Simulation summary

CrCl2F4 in No. 12 by r²SCAN+rVV10 -> imaginary dielectric function ε2 (interband only) at 0.5 eV 2.0, imaginary dielectric function ε2 (interband only) at 0.75 eV 0.53, imaginary dielectric function ε2 (interband only) at 1 eV 0.22, imaginary dielectric function ε2 (interband only) at 1.25 eV 0.17, imaginary dielectric function ε2 (interband only) at 1.5 eV 0.12, imaginary dielectric function ε2 (interband only) at 2 eV 0.01
Sc2SnS in R-3m by DFT (r2SCAN) -> bare conduction-electron plasma energy Ep 3.76 eV, minimum unscreened ħω_p over polarizations 2.64 eV, lowest-energy plasmon 16.48 eV, plasmonic figure of merit −ε′/ε″ at 633 nm 0.22, percentage of solar radiation absorbed by an opaque slab 42 %, luminous transmittance of a 10 nm thick film 29 %
BaLuGe4N7 in No. 186 by DFT (r2SCAN) -> n(Ge 4s) per atom summed over filled states 0.8, Ge 4s-band center vs. VBM (occupied states) -9.69 eV, n(Ge 4p) per atom summed over filled states 1.2, Ge 4p-band center vs. VBM (occupied states) -4.35 eV, n(N 2p) per atom summed over filled states 4.3, N 2p-band center vs. VBM (occupied states) -2.80 eV
Hf7B6C3 in No. 65 by DFT (r2SCAN) -> imaginary dielectric function ε2 (interband only) at 0.5 eV 24, imaginary dielectric function ε2 (interband only) at 0.75 eV 21, imaginary dielectric function ε2 (interband only) at 1 eV 22, imaginary dielectric function ε2 (interband only) at 1.25 eV 22, imaginary dielectric function ε2 (interband only) at 1.5 eV 22, imaginary dielectric function ε2 (interband only) at 2 eV 20
K2Pu2Cl7 in No. 65 by hybrid DFT (HSE06) -> calculated band-gap energy 0.0 eV
Zr4MnRu3 in No. 123 by DFT (r2SCAN) -> magnetization M 0.3 μB/atom
Y6IrS4 in No. 63 by DFT (r2SCAN) -> average Bader charge of Y 1.63 e, average Bader charge of Ir -3.13 e, average Bader charge of S -1.67 e
Li2CdPb in No. 216 by DFT (r2SCAN) (remark: metallic, and in good metals electrons carry most of the heat) -> Pugh's ductility index (B/G) 2.24, vl 2.95 km s⁻¹, transverse speed of sound 1.56 km s⁻¹, average sound velocity 1.74 km s⁻¹, Debye temperature 189 K, minimum lattice thermal conductivity κ_min 0.45 W/(m·K)
Cs2VI5 in No. 42 by r²SCAN+U+rVV10 shifted to the HSE06 gap -> calculated absorption onset energy minus bandgap 0.37 eV, photon energy at which the direct absorption coefficient reaches 10 μm⁻¹ 2.83 eV, linear absorption coefficient (direct transitions, 589 nm) 0.085 per μm, ideal solar cell efficiency for a 0.5 μm thick absorber with direct absorption only 14.6 %
Li2AgBr2Cl in Cmc21 by r²SCAN+rVV10 -> energy separation between the two highest valence bands 0.00 eV
EuVSi2O7 in No. 5 by r²SCAN+U -> Eu atomic magnetic moment μ(Eu) 6.15 μB, V atomic magnetic moment μ(V) 1.34 μB
CsLiCoSe2 in No. 119 by hybrid DFT (HSE06) -> calculated band-gap energy 2.8 eV
La4GeSiSe2 in Imma by r²SCAN+rVV10 -> real dielectric function ε1(633 nm) 5.2, ε″(633 nm) 7.7
V6CoIr in No. 200 by DFT (r2SCAN) -> EFG tensor eigenvalue Vzz for V 2.27 ×10²¹ V/m², electric field gradient asymmetry η at the vanadium nucleus 0.93, size of the V NMR quadrupolar coupling CQ 2.86 MHz, highest-frequency V NQR line 0.555 MHz, EFG tensor eigenvalue Vzz for Co -0.09 ×10²¹ V/m², electric field gradient asymmetry η at the cobalt nucleus 0.80
AgIrF6 in No. 12 by DFT (r2SCAN) -> average spin moment ms per Ir site including the moments it induces 2 μB
La2H4Se in No. 166 by DFT (r2SCAN) -> Pugh's ductility index (B/G) 1.58, vl 4.88 km s⁻¹, transverse speed of sound 2.86 km s⁻¹, average sound velocity 3.17 km s⁻¹, Debye temperature 379 K, minimum lattice thermal conductivity κ_min 0.95 W/(m·K)